First-principles data

Crystal	Symmetry	Case	Theory	Result	experiment
monoclinic Ni3MnO4	P2/m	Al on the Mn site, 1 of 4 replaced	PBEsol	total magnetization of the cell 4.991 μ_B; largest atomic spin magnetic moment 3.824 μ_B	-
tetragonal Nb4CaSrBa2O12	I4/mmm	-	MACE-MPA-0 (machine-learned potential)	largest normal-mode wavenumber at the simulation cell's Brillouin-zone center 646.4 cm-1; formation energy referenced to the P4/mmm phases of BaSrNb2O6 and BaCaNb2O6 0.640 meV/atom	-
kagome FeGe	-	(10-10) slab, 11.5 Å thick	PBE	electron work function 4.5 eV	-
trigonal Zn2BeSSe2	P3m1	(11-20) slab, 3.8 Å thick	PBEsol	electron affinity 3.1 eV	-
hexagonal BiLi3	P6_3/mmc	(0001) slab, 17.0 Å thick	RPBE	valence band maximum below the vacuum level 2.9 eV	BiLi3 (Fm-3m): ionisation energy 3.6 eV (photoemissive threshold)
tetragonal ordered In0.5Al0.5N	I-42d	(110) slab, 6.6 Å thick	HSE06	electron affinity 3.9 eV	-
rhombohedral CrTiC2	R-3m	neutral vacancy on the Cr sublattice, 28-atom cell, chemical potentials of the pure elements	PBEsol	formation energy E_f 5.0 eV	-
cubic InPd	Pm-3m	(110) slab, 11.5 Å thick	SevenNet-l3i5 (machine-learned potential)	γ_surf 0.5 J/m²	-